CaK2Br4 (#12) by GGA-PBEsol => mean clamped-ion dielectric constant 2.961, directionally averaged long-wavelength refractive index 1.721
In2Sc3LuN6 (#156) by PET-OMat-S (machine-learned potential) => min. optical phonon freq. at Γ (imag. as negative) 64.33 cm⁻¹
Fr3Cs3H2Cl4 (C2/m) by r²SCANh => calculated band gap 3.86 eV
GeSbTe3 (#11), under an applied pressure of 0.5 GPa by LAK (remark: doubtful) => D(E) averaged from about 0.2 eV below to about 0.2 eV above EF 0.513 states/eV per atom
NiPtNb2 (#139) by r²SCAN => room-temperature resistivity 13.0 micro-ohm cm
PbSi2CGe2 (P3m1), +2% biaxial strain in the (11-20) plane by GGA-PBEsol (remark: without LO-TO splitting) => top zone-centre optical mode 698 cm⁻¹
BiCuK2 (#63) by r²SCAN50+SOC => cell volume per atom 34.0 A^3/atom
BaB2GeO6 (#148), ε_[0001] = -0.75%, uniaxial by r²SCAN+D3(BJ) (remark: without LO-TO splitting) => top zone-centre optical mode 1247 cm⁻¹
AuNi3Fe2 (#123), in the unit cell of Fe2Ni3Cu by HSE => net spin moment 1.46 μ_B/atom
LaScSbTe (R3m) by rev-vdW-DF2 => formation energy per atom -1.27 eV per atom
CuLi3 (#25) by PET-OMAD-S (machine-learned potential) => cell volume per atom 14.6 A^3/atom
chalcopyrite CdSnAs2 (I-42d) by GGA-PBEsol (remark: doubtful: two programs disagree under PBEsol) => formation energy per atom -0.09 eV per atom [measured: formation enthalpy = -60.7 kJ/mol]